Simulation summary

S at the Σ7 (111) twist grain boundary in fcc Cu, GB solute coverage = 0.86 atoms nm⁻² by RPBE (remark: the same calculation in r2SCAN missed its lab check) => segregation energy at the most stable site, relative to the most stable site in bulk Cu (negative = bound) -0.44 eV